{"formula": "CdHgS₄Zn₂", "sg": "Ama2", "xc": "PET-OMAD-S (machine-learned potential)", "polycrystalline shear wave velocity [km/s]": 2.094, "ΘD (elastic) [K]": 250.1}
{"formula": "IrO₄W", "sg": "I4₁md", "case": "uniaxial strain ε = -0.8% along [100]", "xc": "r2SCAN", "cell volume per atom [A^3/atom]": 11.1}
{"formula": "CoLaNPb", "sg": "P4/nmm", "xc": "r2SCAN", "density [g/cm3]": 8.988, "mean nearest-neighbour distance [Å]": 2.384, "lattice constant a [Å]": 3.914, "c lattice constant [Å]": 10.11, "d_avg (Pb site to first-shell neighbours) [Å]": 2.345}
{"formula": "Ge₃VW₄", "sg": "I4/mcm", "xc": "r2SCAN", "cell volume per atom [A^3/atom]": 14.8}